First-principles data

When Ac2CdH2 in I4/mmm is calculated with DFT (LDA), the net moment is 0.00 μB per atom. We ran r2SCAN+rVV10 on rubidium bismuth molybdate in C2/c and found that its net moment is 0.00 μB per atom. When L12 zirconium trialuminide in Pm-3m is calculated with DFT (LDA), the net moment is 0.00 μB per atom. We ran r2SCAN+rVV10 on Zr2Pt3AgSb3 in Imm2 and found that its net moment is 0.00 μB per atom. When K2NaAlAs2 in Ibam is calculated with r2SCAN+rVV10, the net moment is 0.00 μB per atom. We ran DFT (r2SCAN) on Hg3Se2Cl2 in I213 and found that its net moment is 0.00 μB per atom. When NaZrCl4 in P2/m is calculated with HSE06+D3, the net moment is 0.00 μB per atom. When LaZnGa3 in I-4m2 is calculated with DFT (r2SCAN), the net moment is 0.00 μB per atom. When BeAuF3 in I212121 is calculated with DFT (r2SCAN), the net moment is 0.00 μB per atom. When β-scandium oxyhydroxide is calculated with optB86b-vdW, the net moment is 0.00 μB per atom. When CuInGeO4 in R3m is calculated with DFT (r2SCAN), the net moment is 0.00 μB per atom. We ran r2SCAN+rVV10 on PbLa2S4 in I-42d and found that its net moment is 0.00 μB per atom. When Ho2ThMgAs4 in P4/mmm is calculated with DFT (PBEsol) (remark: 4f moments left out), the net moment is 0.00 μB per atom. We ran DFT (r2SCAN) on KNiHg8 in Fm-3m and found that its net moment is 0.00 μB per atom. When imiterite (Ag2HgS2) in P21/c is calculated with DFT (r2SCAN), the net moment is 0.00 μB per atom. We ran hybrid DFT (HSE06) on CsGaSiO4 in P63 and found that its net moment is 0.00 μB per atom. When LuZr3S6 in C2/m is calculated with DFT (PBEsol), the net moment is 0.00 μB per atom. When HfIr in Cmcm is calculated with DFT (r2SCAN), the net moment is 0.00 μB per atom. We ran r2SCAN+rVV10 on Tl6O2Se in P31m and found that its net moment is 0.00 μB per atom. When IrPtP in F-43m is calculated with r2SCAN+rVV10, the net moment is 0.00 μB per atom. We ran r2SCAN+rVV10 on AgHgAuS2 in P21/m and found that its net moment is 0.00 μB per atom. When Zr3C in P63/mmc is calculated with DFT (PBEsol), the net moment is 0.00 μB per atom. When Ca(SCN)2 in C2/m is calculated with DFT (r2SCAN), the net moment is 0.00 μB per atom. When boron sulfide in Cm is calculated with DFT (r2SCAN), the net moment is 0.00 μB per atom.